Calculated properties

Task: estimate the HSE06-D3(BJ)//r²SCAN+rVV10 result for the etch step (*Si)(*SiH)2Si• + CH3Cl(g) → (*Si)(*SiH)2SiCl + CH3(g) (the dangling bond taking Cl from CH3Cl) on H-covered Si(110) with one adatom bound to each topmost Si (1.25 nm² cell) (remark: its k-points omit Γ, so the gap may be too wide).
Answer: lowest unoccupied eigenvalue of the reacted slab, referenced to the vacuum level, with no gas-phase products present -3.20 eV

Task: estimate the r²SCAN+rVV10 result for the reaction O-H* + InMe3 → O-InMe2* + CH4 (first ligand exchange) on low-quartz SiO$_{2}$(0001) with 9.7 geminal silanols per nm² (1.44 nm² cell).
Answer: In-O bond length of the newly formed bond in the product 2.12 Å

Task: estimate the HSE06 on r²SCAN geometries result for an O atom (bonded to 3 Ga; 3.09 Å from the defect) at an O vacancy (charge 0; the missing O was bonded to 2 Ga and 1 Zn; nearest metals Ga at 1.6 Å, Ga at 1.6 Å, Zn at 2.3 Å, Ga at 2.9 Å and Ga at 3.2 Å) in amorphous Ga-Zn oxide (Ga:Zn = 5:1) (remark: such values missed their lab check; a learned potential made the glass).
Answer: ¹⁷O NMR quadrupolar coupling parameter C_Q 5.58 MHz

Q: What does HSE06 on r²SCAN geometries give for an O atom (bonded to 1 Ga and 3 Zn at 1.84 to 2.08 Å) in non-crystalline Ga-Zn oxide of metal composition Ga:Zn = 1:2 (defect-free, quenched sample 3) (remark: such values missed their lab check; a learned potential made the glass)?
A: The ¹⁷O NMR quadrupolar coupling parameter C_Q is -3.49 MHz.

Task: estimate the HSE06 on r²SCAN geometries result for a Ga atom (bonded to 4 O; 2.92 Å from the defect) at an O vacancy (charge +2; the missing O was bonded to 1 In and 2 Ga; nearest metals In at 2.2 Å, Ga at 2.4 Å, Ga at 2.8 Å, Ga at 2.9 Å and Zn at 3.0 Å) in amorphous In-Ga-Zn oxide (In:Ga:Zn = 1:3:2) (remark: such values missed their lab check; a learned potential made the glass; the sign means little, as η is near 1).
Answer: C_Q(⁷¹Ga) 20.1 MHz

Q: What does r²SCAN+rVV10 give for a single Au atom adsorbed on clean GaAs(110)?
A: The shortest distance to an As atom at the most stable adsorption site is 2.51 Å, the h$_{ad}$ at the global-minimum site (zero at the clean surface's outermost atom) is 0.71 Å, the q$_{Bader}$ at the most stable adsorption site is -0.29 e and the unsigned Hirshfeld spin moment of the adatom in its ground-state adsorption site is 0.27 μ_B.

Q: What does optB88-vdW on rev-vdW-DF2 geometries give for an ordered monolayer of the amine C8H19N (R-NH2 → RNH2*, R = octyl) on bare Re(0001) substrate (3.81 molecules per nm², 1 per cell) (remark: not checked against measurements; noisy by about 0.05 eV)?
A: The Φ$_{bare}$ is 5.27 eV.

Task: estimate the HSE06 result for a F–F defect pair (F$_{\mathrm{O}}$–F$_{\mathrm{O}}$) in o-HfO$_{2}$ (space group Pca2$_{1}$) (charge -1, spin 1/2, on the O site with 3 Hf at a mean 2.10 Å and the O site with 4 Hf at a mean 2.18 Å, about C1 symmetry, nucleus: Hf with 6 O at 2.13 to 2.23 Å and 1 F at 2.30 Å, 3.31 Å from the atom with the most spin) (remark: hardly checked against measurements for such a metal; this charge is never the stable one; the electron may be partly the host's own; the orbital term is left out, and may be large; the isotropic part lacks core polarization).
Answer: ¹⁷⁷Hf Fermi contact hyperfine interaction -29.1 MHz and axial part (A∥ − A$_{iso}$)/2 of the ¹⁷⁷Hf hyperfine tensor 2.34 MHz

Task: estimate the PBEsol result for a lone Mg adatom at a square-microfaceted A step on Al(111) (remark: the same calculation in r2SCAN+rVV10 missed its lab check on barriers).
Answer: activation energy for adatom hopping on the upper terrace 0.016 eV, energy barrier for hops parallel to the step, at its lower edge 0.195 eV, step-descent barrier by hopping, from the upper step edge 0.222 eV, Ehrlich–Schwöbel barrier via hopping (saddle-point energy at the step minus that on the terrace) 0.184 eV, push-out barrier for step descent, from the upper edge 0.110 eV and excess energy of the exchange-descent transition state over the terrace-diffusion transition state 0.073 eV

Task: estimate the RPBE on rescaled r²SCAN geometries result for an interstitial I atom (I$_{\mathrm{i}}$) in AlRu (space group Pm$\bar{3}$m) (most stable site, I taken from HI with release of H2) (remark: not checked against measurements; the lowest interstitial has a host atom off its site, which may take a high barrier to reach; the small cell strains the interstitial, raising its energy).
Answer: energy of solution ΔE$_{sol}$ (ZPE not included) 8.33 eV and ZPE-corrected solution energy (ZPE from r2SCAN) 8.36 eV

Task: estimate the r²SCAN with HSE06 band edges result for an interstitial Pd atom (Pd$_{\mathrm{i}}$) in zincblende BN (remark: a lower state may be missing; not converged with the cell's size; less sure for a partly filled d or f shell; the host's gap may be too narrow).
Answer: (2-/0) charge transition level above the VBM 4.86 eV and (2-/0) charge transition level below the CBM 0.93 eV

Task: estimate the HSE06 result for a Mg–Zr defect pair (Mg$_{\mathrm{Al}}$–Zr$_{\mathrm{Al}}$) in wurtzite AlN (in its lowest form at each charge) (remark: not checked against measurements).
Answer: relaxation volume in charge state +1 with the Fermi level at the valence band maximum 13.5 Å³, relaxation volume of the defect with charge +1, electron chemical potential at the CBM 20.5 Å³, formation energy shift per percent of tensile biaxial (001) strain, q = +1, at E$_{F}$ = E$_{V}$ -286 meV/%, strain derivative of the defect formation energy for uniaxial stress along [100] (tensile strain positive), charge state +1, E$_{F}$ at the VBM, minimum over defect orientations -103 meV/% and strain coefficient of the formation energy (tension positive) for uniaxial loading along [100] with free lateral relaxation, most positive over orientations, charge +1, Fermi level at E$_{V}$ -101 meV/%